Simulation summary

| Formula | Space group | System | Method | Remark | Energy of substitution [eV] |
|---|---|---|---|---|---|
| hexagonal TaMnGe | P6̄2m, no. 189 | substitutional Nb impurity at the Ta site, 1/9 substitution | HSE | doubtful: it includes the strain energy of another functional's geometry | -0.79 |
| Sr2PdCuAs2 | P-6m2 | Ca substituting for Sr, 1 in 8 | HSE | - | 0.12 |
| rhombohedral CsRb₂YI₆ | R3, no. 146 | substitutional Te impurity at the I site (site 1 of 2), 1/18 substitution | GGA-PBEsol | - | 2.44 |
| orthorhombic CsNaC₂ | Pbcm, no. 57 | substitutional Si impurity at the C site (5-fold site), 1/16 substitution | mBEEF | doubtful: it includes the strain energy of another functional's geometry | 1.55 |